First-principles data

Within DFT (PBEsol), R-phase BiFeO3 (+1.5% biaxial strain parallel to (0001)) is found to have a computed band gap of 0.8 eV. Within HSE06 hybrid DFT, rock salt ScN ((001) biaxial strain, ε∥ = +2%, ε⊥ = 0) is found to have a computed smallest direct gap of 2.042 eV. Experiment gives unstrained ScN (rock-salt, Fm-3m) a smallest direct gap of 2.1 eV. TaTiSi2 (space group No. 47) was studied in PET-OMat-S (machine-learned potential), where its bulk modulus equals 155 GPa. Within DFT (PBEsol), Co4GaGe3 (space group R3) (-1% biaxial strain in the (11-20) plane) is found to have a volume of 12 Å³ per atom. nevskite (BiSe) (space group No. 164) (-1% biaxial strain parallel to (0001)) was studied in PBE+D3(BJ), where its energy relative to the unstrained cell equals 1.453 meV/atom and its mean in-plane stress, positive in tension equals -0.794 GPa. Co4HfTiGe4 (space group No. 65) was studied in MACE-MPA-0 (machine-learned potential) (remark: without LO-TO splitting), where its highest zone-center phonon equals 341 cm⁻¹. Within HSEsol, Mn2Sb2Te5 (space group No. 164) is found to have a magnetic moment of 1.1 μB per atom. Within DFT (PBEsol), Ba2LaTaO6 (space group No. 148) (-2.25% strain applied along the [0001] axis) is found to have a computed smallest direct gap of 3.684 eV.